Calculated properties

Formula & Space group & System & Method & Result & lab value \\
\hline
CdZn3Se2Te2 & Pm & -1.2% biaxial strain in the (001) plane & Stillinger-Weber (force field) & cell volume per atom 26.3 Å³ per atom & - \\
TaSe2 & - & sheet & r2SCAN & work function Φ 5.52 eV & - \\
ordered Sc0.5In0.5N & R-3m & - & PBE & c13 88.83 GPa; c33 339.5 GPa; c44 76.88 GPa; VRH Poisson's ratio 0.264; longitudinal sound speed in the polycrystalline material 7.023 km/s; v_t (polycrystal) 3.978 km/s & - \\
wurtzite AlP & P63mc & +2% uniaxial strain along [1-100] & PBE & lowest optical phonon frequency at Γ (imaginary shown as negative) 104.7 cm⁻¹; mean high-frequency relative permittivity 8.202 & unstrained AlP (sphalerite, F-43m): electronic permittivity = 7.5 (derived from refractive index measurements) \\